DFT results

Ta$_5$W [P4/mmm, tetragonal]; DFT (PBEsol); density of states within about 0.2 eV of the Fermi level: 1.126 states/eV per atom; Drude plasma energy (mean over directions): 7.668 eV; Drude plasma energy (in the basal plane): 8.266 eV; Drude plasma energy (along c): 6.302 eV; resistivity times mean free path, ρλ (mean over directions): 5.307 10⁻¹⁶ Ω m²; resistivity times mean free path, ρλ (in the basal plane): 4.493 10⁻¹⁶ Ω m²